[r2SCAN meta-GGA] VWO4 [P2/m, No. 10]: density of states within about 0.4 eV of the Fermi level = 0.350 states/eV per atom, largest spin moment on one atom = 1.745 μB
[DFT (PBE)] Ru [Fm-3m]: density of states within about 0.4 eV of the Fermi level = 1.115 states/eV per atom
[WC] Cu3Ba2YO7 [Pmmm, No. 47], +1% uniaxial strain parallel to [100] (remark: doubtful): density of states within about 0.4 eV of the Fermi level = 0.347 states/eV per atom
[r2SCAN+D3(BJ)] HfWS2Se2 [Pm, No. 6]: density of states within about 0.4 eV of the Fermi level = 0.440 states/eV per atom
[DFT (PBEsol)] ZnFeCr4S8 [F-43m] (remark: not the ground state; doubtful): density of states within about 0.4 eV of the Fermi level = 0.464 states/eV per atom, spin polarisation near the Fermi level = -21.12 %
[DFT (PBE)] PbSiGe2 [P3m1, No. 156], +1.6% biaxial strain parallel to (0001), zero out-of-plane strain: density of states within about 0.4 eV of the Fermi level = 0.176 states/eV per atom, energy relative to the unstrained cell = 4.694 meV/atom, mean in-plane stress, positive in tension = 1.728 GPa
[r2SCAN meta-GGA] Os2TiHfAs2 [Amm2, No. 38], +1% (100) biaxial strain (remark: doubtful: the average over energy may be far from the value at the Fermi level itself, and can even change the other way): density of states within about 0.4 eV of the Fermi level = 0.537 states/eV per atom
[PBE+D3(BJ)] W2TiReS8 [P3m1] (remark: doubtful): density of states within about 0.4 eV of the Fermi level = 0.300 states/eV per atom, spin polarisation near the Fermi level = 12.14 %